Computed values

According to HSE06 hybrid DFT, the Si_Ge defect in ZnAl₂GeN₄ (#121) (1/5 substitution) has a theoretical maximum bandgap in the neighbourhood of the Fermi energy of 4.433 eV and a theoretical ε(lowest unoccupied) − ε(highest occupied) of 4.433 eV.
According to TM, Ru substituting for Nb in rock-salt NbC (Fm-3m) (1 in 16) has a density of states within about 0.4 eV of the Fermi energy of 0.416 states/eV per atom.